GeSi5C5Sn (space group Pm), Sb substituting for Sn, 1 in 4 / DFT (r2SCAN) / density of states within about 0.4 eV of the Fermi level: 0.092 states/eV per atom